Computed values

1. CoMoGe2 (P21), -1% uniaxial strain along [010]: PBEsol lattice constant a 4.827 Å, lattice constant b 4.665 Å, lattice constant c 4.863 Å, density 9.101 g/cm³, mean distance to the nearest neighbour 2.403 Å, shortest distance from Co to its first shell of neighbours 2.348 Å
2. rhombohedral Nb2Zr2HfN5 (R3m), in the unit cell of HfTi2Nb2N5: r²SCAN mean distance to the nearest neighbour 2.174 Å, mean distance from the Zr site to its 6 nearest neighbours 2.215 Å
3. orthorhombic ZnSnN2 (Pna21): PBE volume 13.9 Å³/atom
4. W3Mo2Si10 (Fmmm), +3% uniaxial strain along [100]: PET-MAD-S 1.6 (machine-learned potential) energy relative to the unstrained cell 15.36 meV/atom, uniaxial stress, positive in tension 11.98 GPa
5. rhombohedral ordered ZnSn0.5Ge0.5O3 (R3): PBE computed smallest direct gap 1.697 eV
6. double perovskite IrGd2MgO6: PBE+U energy of formation -2.91 eV/atom
7. α-GeTe, +1.5% axial strain along [11-20] at fixed cross-section: PET-MAD-S 1.6 (machine-learned potential) (remark: without LO-TO splitting) top optical phonon 148 cm-1; vs expt.: unstrained GeTe (rhombohedral, R3m): highest zone-centre phonon 122 cm⁻¹ (A1 mode, Raman)
8. alpha-quartz SiO2 (P3221), +2.4% biaxial strain in the (0001) plane, other dimensions held: non-SCC DFTB (tight binding) energy relative to the unstrained cell 3.235 meV/atom, mean in-plane stress, positive in tension 1.668 GPa
9. Co3PdPt2 (P3m1): EAM (force field) shear modulus (Hill average) 66.14 GPa, Young's modulus (Hill average) 179.6 GPa, elastic constant C11 320.2 GPa, elastic constant C12 171.3 GPa, elastic constant C13 149.2 GPa, elastic constant C33 319.6 GPa
10. hexagonal AuPt (P-6m2): PET-MAD-S 1.6 (machine-learned potential) volume 16.5 Å³/atom
11. tetragonal ordered CaTe0.5Se0.5 (P4mm), P4mm ordering, 33% unlike pairs: MACE-MPA-0 (machine-learned potential) energy relative to the P4/nmm order 4.119 meV/atom
12. Mo4S3Se3Te2 (Pm), -3% biaxial strain in the (001) plane, other dimensions held: PET-MAD-S 1.6+D3(BJ) (machine-learned potential) energy relative to the unstrained cell 23.32 meV/atom, mean in-plane stress, positive in tension -6.504 GPa
13. orthorhombic ordered BaZr0.5Ti0.5O3 (Pmm2), P = 9 GPa: PBE longest distance from O to its first shell of neighbours 2.104 Å, change in volume -5.706 %
14. hexagonal ordered Ni2Ge0.5Sn0.5 (P-6m2), P = 7.5 GPa: LDA density of states within about 0.2 eV of the Fermi level 0.583 states/eV per atom
15. LuGdTe2 (R-3m): PET-OMat-S (machine-learned potential) energy of formation -1.27 eV/atom
16. monoclinic AlGa3InY3N8 (Pm), +3% axial strain along [001] at fixed cross-section: PBE mean distance to the nearest neighbour 2.051 Å, shortest distance from In to its first shell of neighbours 2.153 Å, longest distance from In to its first shell of neighbours 2.228 Å